First-principles data

We ran r²SCAN+rVV10 on LiMoAsO4F2 (P21212) and found that its ΔH_f is -2.12 eV atom⁻¹.